Pt1 Se2, point defect V_Se[0] in a sheet, 36-atom host supercell, Pt-rich regime by revPBE (remark: doubtful: it includes the strain energy of another functional's geometry) -> defect formation energy 1.28 eV
Cr1 Cu1 O2 (space group C2/m, No. 12), point defect V_O[0], 32-atom simulation cell, with respect to the elemental phases by rSCAN (remark: doubtful: it includes the strain energy of another functional's geometry) -> defect formation energy 5.06 eV
ZrCl4 (space group P2/c), neutral Cl vacancy (2-fold site), 30-atom cell, Zr-rich by optB88-vdW -> defect formation energy 1.41 eV
C1 N4 Nb2 Ti3 (space group Cm, No. 8), point defect V_Nb[0] (next to 2 C and 4 N), 30-atom simulation cell, with respect to the elemental phases by WC (remark: doubtful: it includes the strain energy of another functional's geometry) -> defect formation energy 2.86 eV
S2 Sn1 Ta1 (space group P6_3/mmc, No. 194), point defect O_i[0], 32-atom simulation cell, with respect to the elemental phases by SevenNet-l3i5 (machine-learned potential) -> defect formation energy -2.02 eV
P (space group Cmce, No. 64), point defect P_i[0], 48-atom simulation cell, with respect to the elemental phases by PBE+D3(BJ) -> defect formation energy 2.09 eV
B1 W2 (space group I4/mcm, No. 140), point defect V_W[0], biaxially strained by -2% in the (001) plane, supercell of 24 atoms, tungsten-rich by GGA-PBE -> defect formation energy 2.33 eV
BaCd2Sb2 (space group P-3m1), neutral Ba vacancy, 30-atom cell, from the pure elements by GGA-PBE -> defect formation energy 3.78 eV
Sb2 Se1 Te2 (space group P1, No. 1), point defect V_Se[0] (3-fold site), 30-atom simulation cell, with respect to the elemental phases by PBE+D3(BJ) (remark: doubtful: it includes the strain energy of another functional's geometry) -> defect formation energy 1.77 eV
C1 Li1 (space group Immm, No. 71), point defect Li_C[0], 32-atom host supercell, C-rich regime by r²SCAN (remark: doubtful: it includes the strain energy of another functional's geometry) -> defect formation energy 4.32 eV
LaLuRh6B4 (space group P6/mmm), neutral B vacancy (site 2 of 2), 36-atom cell, from the pure elements by MACE-MPA-0 (machine-learned potential) -> defect formation energy 0.87 eV
Li2 O6 Sb1 Ta1 (space group R3, No. 146), point defect V_O[0] (site 2 of 2), 40-atom simulation cell, with respect to the elemental phases by SevenNet-0+D3(BJ) (machine-learned potential) -> defect formation energy 4.05 eV
Ge6 Se5 Te1 (space group Cm, No. 8), point defect V_Ge[0] (site 4 of 4), 36-atom simulation cell, with respect to the elemental phases by GGA-PBE (remark: doubtful: it includes the strain energy of another functional's geometry) -> defect formation energy 0.34 eV
C1 Hf1 N1 Ta1 (space group P1, No. 1), point defect V_C[0] (next to 1 Hf and 5 Ta), 24-atom simulation cell, with respect to the elemental phases by GGA-PBEsol -> defect formation energy 1.72 eV
hexagonal GeSb2Te4 (space group R-3m, No. 166), point defect Sb_Te[0] (next to 3 Ge and 3 Te), 28-atom simulation cell, with respect to the elemental phases by GGA-PBE -> defect formation energy 0.33 eV
spinel CuAl5S8, point defect S_Al[0] (6-fold site), 28-atom simulation cell, with respect to the elemental phases by PET-OMat-S (machine-learned potential) -> defect formation energy 4.63 eV
H6 K1 La1 Zn1 (space group P3m1, No. 156), point defect V_H[0] (site 2 of 2), 54-atom simulation cell, with respect to the elemental phases by WC (remark: doubtful: it includes the strain energy of another functional's geometry) -> defect formation energy 1.21 eV
rock salt RbI, point defect V_I[0], 32-atom host supercell, I-rich regime by MACE-MPA-0 (machine-learned potential) -> defect formation energy 3.00 eV
ferroelectric LiTaO3 (space group R3c, No. 161), point defect Li_Ta[0], 40-atom simulation cell, with respect to the elemental phases by GGA-PBEsol -> defect formation energy 13.74 eV
C2 K2 Pt1 (space group P-3m1, No. 164), point defect V_Pt[0], 30-atom simulation cell, with respect to the elemental phases by GGA-PBEsol -> defect formation energy 2.02 eV
WMoGeSi3 (space group P4mm), neutral Si vacancy (next to 1 Ge, 1 Mo, 4 Si and 4 W), 24-atom cell, from the pure elements by LDA -> defect formation energy 2.95 eV
diamond cubic Si, point defect Li_i[0], 32-atom simulation cell, with respect to the elemental phases by GGA-PBE -> defect formation energy 0.33 eV
S4 Se2 W3 (space group Cm, No. 8), point defect V_S[0] (site 3 of 4), 27-atom simulation cell, with respect to the elemental phases by rev-vdW-DF2 -> defect formation energy 3.43 eV
In1 O7 Sc1 Si2 (space group C2, No. 5), point defect Sc_i[0], 33-atom simulation cell, with respect to the elemental phases by LAK (remark: doubtful: it includes the strain energy of another functional's geometry) -> defect formation energy 2.41 eV
ordered Ga0.5Al1.5O3 (space group R3, No. 146), point defect V_Ga[0], 40-atom simulation cell, with respect to the elemental phases by PBE+D3 (remark: doubtful: it includes the strain energy of another functional's geometry) -> defect formation energy 8.60 eV
Li8SeS3 (space group Pm-3m), neutral S vacancy, 48-atom cell, from the pure elements by SevenNet-0 (machine-learned potential) -> defect formation energy 3.74 eV
alpha-SnO, point defect Sn_i[0], 32-atom host supercell, Sn-rich regime by PBE+D3(BJ) -> defect formation energy 3.81 eV
WMo3N4 (space group P-6m2), neutral Mo-on-W antisite, 32-atom cell, from the pure elements by GGA-PBE -> defect formation energy -0.22 eV
Cu1 O1 Sc1 Te1 (space group Pmm2, No. 25), point defect Cu_Sc[0], 32-atom simulation cell, with respect to the elemental phases by PET-OMat-S (machine-learned potential) -> defect formation energy 5.13 eV
SnGeSi6 (space group R3m), neutral Sn vacancy, 32-atom cell, from the pure elements by rSCAN (remark: doubtful: it includes the strain energy of another functional's geometry) -> defect formation energy 3.36 eV
1:2 ordered perovskite Ba3MgNb2O9, point defect V_O[0] (next to 1 Mg and 1 Nb), 30-atom simulation cell, with respect to the elemental phases by r²SCAN -> defect formation energy 6.68 eV
sylvanite AuAgTe4, point defect V_Te[0] (4-fold site), 24-atom simulation cell, with respect to the elemental phases by LDA (remark: doubtful: it includes the strain energy of another functional's geometry) -> defect formation energy 1.41 eV